Calculated properties

| Compound | Case | Theory | Heat of solution of magnesium on the aluminum sublattice at the solubility limit [eV] | ΔV per Mg-for-Al substitution [Å^3] |
|---|---|---|---|---|
| 211 MAX phase Zr$_2$AlC | Mg as a dilute alloying solute | DFT (LDA) | 0.43 | 4.8 |